At the WC level, La2Rh3AuGa4 (P-4m2) shows an average DOS within approximately ±0.4 eV of the Fermi level of 0.746 states/eV per atom.
At the DFT-LDA level, a sheet of C2 Mn1 O6 (R-3) (4 ML) shows a magnetization M of 0.33 μB/atom.